When MoO2Cl2 adsorbed on a full inhibitor layer of aniline (bound by aniline + OH* → C6H6N* + H2O; 4.3 per nm²), less one molecule per cell, on amorphous InGaZnO4 with 6.9 OH/nm² (1.16 nm² cell) is calculated with r2SCAN+rVV10 (remark: one patch of a glass that a learned potential made; the slab has a lower form), the nearest-neighbour distance from the molecule's Cl to surface H is 2.22 Å, the nearest-neighbour distance from the molecule's O to surface H is 1.63 Å, the nearest-neighbour distance from the molecule's Mo to surface O is 2.08 Å, the h(Mo) of the precursor above the uppermost heavy atom of the unperturbed layer is -2.1 Å and the Q_Bader(adsorbate) is -0.24 e.
We ran r2SCAN+rVV10 on MoOCl4 adsorbed on a full inhibitor layer of bis(dimethylamino)dimethylsilane (bound by SiMe2(NMe2)2 + H* → SiC4H12N* + C2H7N; 2.1 per nm²), less one molecule per cell, on amorphous SiO2 with 4.1 OH/nm² (1.45 nm² cell) (remark: one patch of a glass that a learned potential made; the adsorbed precursor is ionized, so this holds only at about one per cell; the reference layer relaxed to a lower form; the slab has a lower form) and found that its nearest-neighbour distance from the molecule's Cl to surface H is 2.18 Å, its h(Mo) of the precursor above the uppermost heavy atom of the unperturbed layer is -1.0 Å and its Q_Bader(adsorbate) is -0.50 e.
We ran r2SCAN+rVV10 on HfCl4 adsorbed on a full inhibitor layer of ethanol (bound by EtOH + OH* → C2H5O* + H2O; 5.4 per nm²) on amorphous Al2O3 with 7.2 OH/nm² (1.11 nm² cell) (remark: one patch of a glass that a learned potential made; the slab has a lower form) and found that its nearest-neighbour distance from the molecule's Cl to surface H is 2.24 Å, its closest Hf···C contact, Hf of the molecule to C of an inhibitor is 2.75 Å, its closest Hf···O contact, Hf of the molecule to O of an inhibitor is 2.14 Å, its h(Hf) of the precursor above the uppermost heavy atom of the unperturbed layer is -0.9 Å and its Q_Bader(adsorbate) is -0.09 e.
We ran r2SCAN+rVV10 on HfCl4 adsorbed on a full inhibitor layer of hexafluoroacetylacetone (enol) (bound by Hhfac + NH2* → C5HO2F6* + NH3; 1.7 per nm²) on amorphous Si3N4 with surface densities of 4.3 NH2 and 4.3 NH per nm² (1.16 nm² cell) (remark: one patch of a glass that a learned potential made; the slab has a lower form) and found that its nearest-neighbour distance from the molecule's Cl to surface H is 2.31 Å, its nearest-neighbour distance from the molecule's Hf to surface N is 2.58 Å, its closest Hf···O contact, Hf of the molecule to O of an inhibitor is 2.24 Å, its h(Hf) of the precursor above the uppermost heavy atom of the unperturbed layer is -1.6 Å and its Q_Bader(adsorbate) is -0.04 e.
When HfCl4 adsorbed on a full inhibitor layer of ethanethiol (bound by EtSH + OH* → C2H5S* + H2O; 3.3 per nm²) on amorphous HfO2 with 6.7 OH/nm² (1.19 nm² cell) is calculated with r2SCAN+rVV10 (remark: one patch of a glass that a learned potential made), the nearest-neighbour distance from the molecule's Cl to surface H is 2.19 Å, the nearest-neighbour distance from the molecule's Hf to surface O is 2.50 Å, the closest Hf···S contact, Hf of the molecule to S of an inhibitor is 2.61 Å, the h(Hf) of the precursor above the uppermost heavy atom of the unperturbed layer is -0.4 Å and the Q_Bader(adsorbate) is -0.16 e.